{"formula": "Al(CH3)2 adsorbed on Ru(10-15)", "xc": "r2SCAN+rVV10//rev-vdW-DF2", "remark": "the same calculation in rev-vdW-DF2 missed its lab check; some starts fell apart, so it may be short-lived", "formation energy (against Al(s), CH4(g) and H2(g)) [eV]": -1.65}
{"formula": "substitutional F at the O site in low-density amorphous InGaZnO₄ (ρ = 4.75 g/cm³)", "case": "mean over sites, E_F = E_CBM, vs. ½F₂ and ½O₂", "xc": "HSE06 (relaxed in HSE06)", "remark": "a learned potential made the glass; not checked against measurements; some of its traps are shallow in r2SCAN, and may ionise in a larger cell", "formation energy (charge -1) [eV]": -0.08}
{"formula": "OH on O-precovered Mo(110) (8.0 O/nm²)", "case": "supercell area of 1.12 nm²", "xc": "rev-vdW-DF2", "remark": "this method missed its lab check on clean surfaces", "formation energy (against H2O(g) and H2(g)) [eV]": -1.19, "change in adsorption energy from the clean surface (positive if weaker) [eV]": 0.22}
{"formula": "CHCHCHC on I-precovered Rh(111) (3.0 I/nm²)", "case": "supercell area of 1.01 nm²", "xc": "rev-vdW-DF2", "remark": "this method missed its lab check on clean surfaces", "formation energy (against CH4(g) and H2(g)) [eV]": 3.89, "change in adsorption energy from the clean surface (positive if weaker) [eV]": 0.19}